With DFT-r2SCAN, we obtain for a neutral missing selenium atom (v(Se)) (site 2 of 3) in SnGe₃SSe₃ (R3m, no. 160) (32-site supercell) an average nearest-neighbor outward relaxation at the defect site of -0.134 Å and a largest displacement of a host atom of 0.321 Å. Calculations on the (11-20) surface of CsCrS₂ (R-3m, no. 166) (d_slab = 5.5 Å) with DFT-r2SCAN yield an ionization energy of 3.10 eV.